Simulation summary

Calculations on open-framework Si (Si24) (uniaxially strained by +0.8% along [010]) with GFN1-xTB (tight binding) yield a computed E<sub>g</sub> of 0.5 eV. Experiment gives unstrained Si (orthorhombic o-Si24 (CAS zeolite type), Cmcm) a band gap of 1.3 eV (quasidirect, approximate). With r2SCAN, we obtain for ordered Mg<sub>0.5</sub>Zn<sub>0.5</sub>Se (#160) (-1.5% (0001) biaxial strain) a computed E<sub>g</sub> of 2.3 eV.